Calculated properties

crystal	space group	theory	remark	highest phonon wavenumber at q = 0 (without LO–TO splitting) [cm-1]
RbLiTeBr6	P312	DFT-PBEsol	without LO-TO splitting	261